Computed values

compound; symmetry; system; method; remark; substitution energy [eV]
RuIr3; C2/m; In substituting for Ir (site 3 of 3), 1 in 24; DFT (LDA); doubtful: it includes the strain energy of another functional's geometry; 0.6